Crystal & Space group & Case & expt. & Functional & Remark & Conduction-band effective mass [m_0] \\
\hline
ordered In$_{0.5}$Ga$_{0.5}$N & No. 156 & - & - & DFT (r2SCAN) & - & 0.09 \\
3C-SiC & F-43m & - & electron mass = 0.32 m_e (3C, conductivity) & WC & - & 0.29 \\
PbSiCS & No. 160 & at a pressure of 2 GPa & - & DFT (r2SCAN) & doubtful & 0.45 \\
Ga2AlB3N6 & R3 & - & - & DFT (LDA) & - & 0.50 \\
RbBSe$_3$ & No. 14 & - & - & DFT (PBEsol) & - & 0.90 \\
ordered Si$_{2.5}$Ge$_{0.5}$N$_4$ & No. 6 & - & - & DFT (PBEsol) & - & 0.47 \\
GaTe & - & two-dimensional structure, keeping the GaSe lattice & - & DFT (PBEsol) & - & 0.27 \\
ordered Al$_{0.5}$Ga$_{0.5}$P$_{0.75}$As$_{0.25}$ & No. 6 & at a pressure of 1 GPa & - & DFT (PBEsol) & doubtful & 0.30 \\
La$_2$ScAlO$_6$ & No. 87 & under biaxial strain of +0.8% in the (001) plane & - & DFT (r2SCAN) & - & 0.69 \\
ordered NaTa$_{0.5}$Nb$_{0.5}$O$_3$ & No. 38 & - & - & mBJ & doubtful & 4.03 \\
LuInTa2O8 & P2 & +1.5% biaxial strain in the (001) plane & - & DFT (LDA) & - & 2.05 \\
ordered Rb$_{0.75}$Cs$_{0.25}$Cl$_{0.75}$I$_{0.25}$ & No. 221 & uniaxial strain ∥ [110]: -1% & - & DFT (PBE) & - & 0.41 \\
ordered Ba$_{0.5}$Sr$_{0.5}$ZrO$_3$ & No. 38 & - & - & DFT (r2SCAN) & doubtful: the result may have an error that comes from the set-up or the analysis & 0.54 \\
α-AlF$_3$ & - & at a pressure of 6 GPa & - & DFT (PBE) & - & 0.54 \\
Sc2PbZrO6 & R32 & - & - & DFT (PBEsol) & - & 0.76 \\
MoSSe & No. 187 & under biaxial strain of +2% in the (0001) plane & - & GLLB-SC & - & 0.56 \\